cubic RbGeBr3 [Pm-3m] by r2SCAN with spin-orbit coupling -> E_inv (r2SCAN, negative for inverted bands) 0.30 eV
rock salt tin monosulfide by r2SCAN with spin-orbit coupling -> E_inv (r2SCAN, negative for inverted bands) -0.64 eV
monoclinic Rb₄PdZnSb₂ [C2/m, #12] by r2SCAN with spin-orbit coupling -> E_inv (r2SCAN, negative for inverted bands) 1.29 eV
rucklidgeite (PbBi₂Te₄) by r2SCAN with spin-orbit coupling -> E_inv (r2SCAN, negative for inverted bands) -0.22 eV
LiTlO2 [I41/amd] by r2SCAN with spin-orbit coupling -> E_inv (r2SCAN, negative for inverted bands) 1.77 eV
hexagonal Bi₂Ge₂Te₅ [P3̄m1, #164] by r2SCAN with spin-orbit coupling -> E_inv (r2SCAN, negative for inverted bands) 0.10 eV
CsCaBi [P4/nmm] by r2SCAN with spin-orbit coupling -> E_inv (r2SCAN, negative for inverted bands) 1.27 eV
cubic RbOsCl₆ [F4̄3m, #216], spins: c by r2SCAN with spin-orbit coupling -> E_inv (r2SCAN, negative for inverted bands) 1.13 eV